First-principles data

Al4 Co1 Cu1 Ni2 (space group No. 47)
functional: SevenNet-l3i5 (machine-learned potential)
bulk modulus: 158 GPa

Au1 C2 Sn1 V4 (space group No. 187)
functional: PBEsol
phonon-limited resistivity at 300 K: 40.9 μΩ cm

Al1 Ga1 S8 W2 (space group No. 8), +6.75% [010]/[100] shear strain
functional: HSE06
calculated band gap: 0.49 eV

Ge1 O3 Zn1 (space group No. 38), +2.4% strain along the [010] axis, no transverse cell relaxation
functional: r²SCAN
energy relative to the unstrained cell: 6.434 meV/atom
uniaxial stress, positive in tension: 5.992 GPa

Se5 Sn4 Zn1 (space group No. 79)
functional: PET-MAD-S 1.6 (machine-learned potential)
volume: 26.4 Å³/atom

Al2 Co1 Ru1 (space group No. 225)
functional: HSE06
calculated band gap: 0.00 eV

Ge1 H4 (space group No. 15), under 8 GPa
functional: r²SCAN+rVV10
lattice constant a: 7.321 Å
lattice constant b: 3.697 Å
lattice constant c: 7.126 Å
density: 3.061 g/cm³
mean distance to the nearest neighbour: 1.510 Å
mean distance from the Ge site to its 4 nearest neighbours: 1.510 Å

ZrRhAg2 (space group I4/mmm)
functional: BEEF-vdW
lowest optical phonon at the zone centre (negative if imaginary): 105.3 cm⁻¹